First-principles data

| crystal | symmetry | functional | largest longitudinal piezoelectric stress coefficient [C/m²] | largest longitudinal piezoelectric strain coefficient [pC/N] | largest longitudinal piezoelectric voltage coefficient [mV m/N] | largest piezoelectric shear coefficient [pC/N] | hydrostatic piezoelectric coefficient [pC/N] | largest coupling of a longitudinal thickness vibration [%] |
|---|---|---|---|---|---|---|---|---|
| monoclinic ordered CsTa0.4Nb0.6O2F2 | #7 | DFT (r2SCAN) | 5.24 | 196.8 | 163.4 | 417.1 | 28.6 | 50.4 |
| triclinic W3Nb2HfMgLi2O18 | #1 | DFT (r2SCAN) | 4.59 | 32.2 | 79.1 | 63.3 | 8.4 | 28.7 |